Crystal	Symmetry	Case	Method	Remark	Result
HF adsorbed on clean Ge(100)-p(2×2) with tilted dimers, 3.1 molecules nm⁻²	-	removal of one surface atom as GeF(g), 1.28 nm² surface cell	HSE06//r2SCAN+rVV10	not checked against measurements; an upper bound	energy cost of removal at the easiest site found, with any ligands abstracted from the surface 4.78 eV
cubic Mo	Im-3m, cubic	Br at a vacancy trap site, Br adjacent to 14 Mo	r2SCAN	rough, from a coarse k-mesh	relaxation volume 1.0 Å^3
wz-GaN with a cation-site Sc concentration of 50%	-	0 GPa, Ga24Sc24N48 quasirandom supercell, single configuration	r2SCAN+rVV10	not checked against measurements	√(C33^D/ρ) 6.60 km s⁻¹
a-InGaZnO (In:Ga:Zn = 2:3:1)	-	hydroxyl's O at interstitial H (charge -1; with two electrons trapped on metals)	HSE06 ΔSCF on r2SCAN geometries	a learned potential made the glass; without the cell's charged background, about 0.2 eV higher per unit of positive charge; some sites may ionize in a larger cell; some sites include a lasting rearrangement of the glass; most sites are probably less stable than at charge +1	mean O 1s core-level binding-energy shift over 8 sites (relative to the O mean in the defect-free film) 0.69 eV; O 1s core-level shift (CLS) from the mean O 1s BE of the defect-free film, minimum across 8 sites 0.30 eV; Eb(O 1s, highest of 8 sites) − Eb(O 1s, defect-free film mean) 1.27 eV
a-InGaZnO (In:Ga:Zn = 2:1:2)	-	Ga atom (bonded to 4 O; 2.34 Å from the defect) at interstitial H (charge +1; as a hydroxyl; nearest metals Ga at 2.3 Å, Zn at 2.5 Å, In at 2.5 Å, Ga at 2.6 Å and Zn at 2.9 Å)	LAK on r2SCAN geometries	such values missed their lab check; a learned potential made the glass	⁷¹Ga quadrupole coupling C_Q (eQV_zz/h) -10.4 MHz
gas-phase dissociative ionization e⁻ + AlMe(NiPr2) → Al(NiPr2)⁺ + CH3 + 2 e⁻	-	-	PBE0-D3(BJ)//ωB97X-D3(BJ)	not checked against measurements	thermodynamic threshold energy at 0 K 8.96 eV
bare Co(0001) substrate	-	ordered monolayer of the thiol C8H18S (R-SH → RS* + ½ H2, R = octyl), 3.81 × 10¹⁴ molecules/cm², 1 per cell	rev-vdW-DF2	not checked against measurements	energy change per molecule on reaction of the gas with the uncoated surface (negative if energy is released) -2.32 eV; energy change per unit area on reaction of the gas with the uncoated surface (negative if energy is released) -8.8 eV/nm²; work function of the unfunctionalized surface 5.22 eV
reaction Ru(chd)* → Ru* + chd* on Ru(10-15)	-	chd: 1,3-cyclohexadiene	RPBE//rev-vdW-DF2	this method puts whole depositions too far uphill	reaction energy with each species adsorbed separately -0.04 eV
amorphous SiO2 surface carrying 4.1 × 10¹⁴ OH/cm²	-	band of the bend of OH bonded to Si (the higher in wavenumber of 2 such; one mode per cell) at the reacting site after the step O-SiHCl2* + H2O → O-SiHCl(OH)* + HCl (earlier: SiHCl3 binds at O-H and loses Cl as HCl), cell area 1.5 nm²	PBEsol	not checked against measurements; one small patch, and a learned potential made the glass; the product may have lower forms	out-of-plane IR intensity per cell 30 km/mol
free-standing (011) slab of polar orthorhombic (Pca21) ZrO2 with 8 cation layers	-	polar axis c, with 1 × (O²⁻ added on the positive face and O²⁻ taken off on the negative face) per 38 Å² cell	one-shot HSE06 on r2SCAN+rVV10 orbitals and geometries	not checked against measurements; it may have no barrier to the lower form; only metastable; the k-mesh can miss a band edge	ionisation potential at the positive polar surface 7.68 eV; IE of the P⁻ face 6.25 eV; P+ surface electron affinity 2.87 eV; EA of the negatively polarized surface 1.43 eV; computed energy gap (counting any surface states) 4.82 eV
amorphous InGaZnO4 of low density (5.24 g/cm³)	-	Ga atom (bonded to 4 O; 3.31 Å from the defect) at an O vacancy holding one H (charge +1; as H on metal; the missing O was bonded to 2 Ga and 1 Zn; nearest metals Ga at 1.8 Å, Ga at 1.9 Å, Zn at 2.6 Å, Zn at 3.0 Å and Zn at 3.2 Å)	r2SCAN	such values missed their lab check; a learned potential made the glass	⁷¹Ga quadrupole coupling C_Q (eQV_zz/h) -5.7 MHz; asymmetry parameter of the nuclear quadrupole interaction 0.54
reaction TiCl2(NH2)2(g) + e⁻ → TiCl(NH2)2⁺(g) + Cl(g) + 2e⁻	-	-	ωB97M-V//ωB97X-D3(BJ)	not checked against measurements	thermodynamic threshold energy at 0 K 11.44 eV
the reaction CH3N(CH2)CH3* → N(CH3)2* + CH2* on Al-terminated Al3Ta(110)	-	-	optB88-vdW//rev-vdW-DF2	not checked against measurements	reaction energy with each species adsorbed separately -0.42 eV
Ni3Si	Pm-3m	stoichiometric crystal	PBEsol + transition-state theory with r2SCAN vibrations	the same calculation in r2SCAN missed its lab check on diffusion in compounds	Arrhenius activation energy of the mass-transport diffusion coefficient of complete formula units (not a tracer coefficient) at 300 °C 3.67 eV; log10 of the mass-transport (not tracer) diffusion coefficient of whole formula units in cm²/s at 100 °C -48.9; log10 of the mass-transport (not tracer) diffusion coefficient of whole formula units in cm²/s at 300 °C -31.6; log10 of the mass-transport (not tracer) diffusion coefficient of whole formula units in cm²/s at 400 °C -26.8
AlN	-	pair made of Mg incorporated on the Al sublattice and O incorporated on the N sublattice, lowest-energy configuration for each charge state	DD-r2SCAN	not checked against measurements	charge-state transition level (+/0) referenced to the VBM 0.57 eV; shift per unit pressure of the (+1/0) defect level measured from the valence band edge, ET − EV -6 meV/GPa; pressure coefficient of the energy separation from the (+1/0) level up to the CBM 50 meV/GPa
dissociation of adsorbed C2H4 into CH2CH* and H* on Si-terminated CoSi2(111)	-	-	r2SCAN+rVV10//rev-vdW-DF2	not checked against measurements	reaction energy with each species adsorbed separately -0.29 eV
Bi-doped 3C-SiC (F-43m) with 3.12% of the Si sites substituted (1.5×10²¹ cm⁻³)	-	periodically repeated neutral dopants, lattice constants fixed at the undoped r2SCAN values, no SOC	HSE06 on r2SCAN geometries	this method missed its lab check	computed bandgap shift upon doping, measured between the host-like band edges -0.023 eV
Al interstitial in a-AlN	-	q = +3, EF = Eg/2 above the VBM, average of the lowest-energy sites of all cells	r2SCAN	not checked against measurements; a learned potential made the glass	solution energy with respect to elemental bulk Al 0.29 eV; solution energy (atomic Al reference) -3.30 eV
amorphous Si3N4 with surface concentrations [F] = 4.3 nm⁻² and [NH] = 4.3 nm⁻²	-	etch step (*N)2SiF2 + CHF3(g) → (*N)SiF3 + *N(CHF2) (CHF3 breaking the Si-N back bond; once the site has reacted with 1 HF), Si site with initial bond lengths Si-F 1.58, 1.58 Å and Si-N 1.72, 1.74 Å, breaking the 1.72 Å bond, 1.16 nm² cell	r2SCAN+rVV10	one patch of a glass that a learned potential made; one site of one small amorphous model; the surface is metastable, as it has a lower form	Hirshfeld atomic charge q(Si) of the reacting atom at the TS 0.51 e; Hirshfeld atomic charge q(C) of the reacting atom at the TS 0.33 e; Hirshfeld atomic charge q(F) of the reacting atom at the TS -0.24 e
wz-AlN with a cation-site La concentration of 16.7%	-	(0001) film, equibiaxial strain -2%, one SQS realization, cell contents Al40La8N48	r2SCAN	not checked against measurements	√(C33^D/ρ) 8.94 km s⁻¹
orthorhombic Al6Re	Cmcm, orthorhombic	missing Al atom, the 8f Al site	r2SCAN	-	relaxation volume in a 224-site supercell -3.7 Å^3; minimum distance between the vacant lattice site and Al 2.31 Å
orthorhombic LuRhIn	Pnma, orthorhombic	r2SCAN-relaxed structure, b < a < c	PBEsol	-	ρ₀λ product along a (constant mean free path approximation) 17.8 ×10⁻¹⁶ Ω m²; b-axis ρ₀λ figure of merit in the constant-mean-free-path approximation 11.3 ×10⁻¹⁶ Ω m²; resistivity–mean free path product for transport along c, constant-λ approximation 37.7 ×10⁻¹⁶ Ω m²; ρλ product (constant mean free path, from the direction-averaged conductivity) 17.5 ×10⁻¹⁶ Ω m²
hydroxylated α-Al2O3(0001), with 15.3 bridging OH per nm²	-	F atom (in F5Mo; bonded to Mo) of the adsorbed product of the step O-H* + MoF6 → O-MoF5* + HF, coverage 0.73 per nm²	PBEsol ΔSCF on r2SCAN+rVV10 geometries	not checked against measurements; the product may have lower forms; less sure, as electrons probably drifted into a level that the hole pulls down; a charge-transfer final state, so the main line may lie higher	ΔEB(F 1s) relative to Mo-bonded F in MoF6 gas -4.44 eV
TiN(111) slab capped by a complete O plane in place of the next N plane, with one O–H bond per three capping O atoms	-	O atom (in OH; bonded to H, and to Ti of the surface; one of 2 alike) of reacted H2O2 (split into 2 × OH (on Ti)), adsorbed at a surface density of 1.08 × 10¹⁴ per cm²	PBEsol ΔSCF on r2SCAN+rVV10 geometries	not checked against measurements; an idealized termination; other products may be lower	vacuum-referenced O 1s binding-energy shift ΔEb (adsorbate-free work function φ added) from O attached to H and O in gaseous H2O2 -5.68 eV